Simulation summary

When Sc₂NO(001) surface (space group C2/c) (8.9 Å film) is calculated with WC, the calculated bandgap is 0.00 eV.
We ran BLYP on V₈Ga₂PbSi (space group I4/mmm) and found that its calculated bandgap is 0.00 eV.
We ran r2SCAN on Cu₃Sn₂Bi(101̄0) surface (space group P6₃/mmc) (7.3 Å film) and found that its calculated bandgap is 0.00 eV.
We ran r2SCAN on the (10-10) surface of Pd6Ge2Sb (space group P-62m) (12.3 Å film) and found that its calculated bandgap is 0.00 eV.
We ran HSE06 on the (101) surface of RhCu4Zn5 (space group P4/mmm) (11.6 Å film) and found that its calculated bandgap is 0.00 eV.
When Hg2SnGeAs4 (space group I-4) is calculated with HSE06, the calculated bandgap is 0.00 eV.
When a (11-20) film of Ni₃GeSi (about 8 Å thick (on the ordered crystal's own axes), with Ti for the outermost Ge) is calculated with HSEsol, the calculated bandgap is 0.00 eV.
When ordered Cd₀.₈Zn₀.₂S(100) surface (space group Imm2) (6.1 Å film) is calculated with SG4, the calculated bandgap is 1.89 eV.
We ran SOGGA on K₃LaBr₆(112̄0) surface (space group R3̄) (12.4 Å film) and found that its calculated bandgap is 3.20 eV.
When Fe₂Ni₅ (space group C2/c) is calculated with HSE06, the calculated bandgap is 0.00 eV.
When the (010) surface of Sc3NiCu2 (space group Cmmm) (13.4 Å film) is calculated with r2SCAN, the calculated bandgap is 0.00 eV.
When α-sodium monouranate(100) surface (14.2 Å film) is calculated with HISS+SOC (remark: doubtful: the k-points may have missed a band edge, or a crossing of bands), the calculated bandgap is 4.26 eV.
When a sheet of InGa₅Te₃Se₃ (space group Cm) (1 layer) is calculated with HISS, the calculated bandgap is 2.65 eV.
When TaVWSi₆(100) surface (space group Fmm2) (9.1 Å film) is calculated with HSE06, the calculated bandgap is 0.00 eV.
We ran DD-r2SCANH on BaSrTl₄S₄ (space group P2/m) and found that its calculated bandgap is 2.45 eV.
When a sheet of Ga2TeS (space group P63mc) (4 layers) is calculated with HISS+SOC, the calculated bandgap is 0.16 eV.
We ran rev-vdW-DF2 on ZrPdAg(110) surface (space group I4mm) (12.3 Å film) and found that its calculated bandgap is 0.00 eV.
When CdHg2S3 (space group Cc) is calculated with HISS+SOC, the calculated bandgap is 1.34 eV.
We ran HSE06+D3 on a sheet of orthorhombic SiAs2 (space group Pbam) (2 layers) and found that its calculated bandgap is 1.86 eV.
When a (010) film of Sr₂PtI (about 9 Å thick (on the ordered crystal's own axes), with Br for the outermost I) is calculated with SOGGA, the calculated bandgap is 0.00 eV.
When Sr2OTe (space group Cmcm) is calculated with HISS, the calculated bandgap is 2.64 eV.
When Nb₇Ru(100) surface (space group I4/mmm) (4.6 Å film) is calculated with HSE06, the calculated bandgap is 0.00 eV.
When the (11-20) surface of SrSnS3 (space group R-3) (10.2 Å film) is calculated with HSE06, the calculated bandgap is 2.04 eV.
When Ca₆PdAu₅(010) surface (space group Cmmm) (7.5 Å film) is calculated with TM, the calculated bandgap is 0.00 eV.